Simulation summary

compound	case	theory	remark	log10 of the defect diffusion coefficient in cm²/s for charge state +1 at 100 °C	log10 of the defect diffusion coefficient in cm²/s for charge state +1 at 200 °C	log10 of the defect diffusion coefficient in cm²/s for charge state +1 at 300 °C	log10 of the defect diffusion coefficient in cm²/s for charge state +1 at 400 °C
hydrogen interstitial defect in a-In-Sn-O, In/Sn = 5/1	N = 155 atoms, sample 1	HSE06 + transition-state theory with r2SCAN prefactors	a learned potential made the glass; the activation energy is too high, to judge by measurements on In-Ga-Zn oxides	-19.3	-15.7	-13.4	-11.7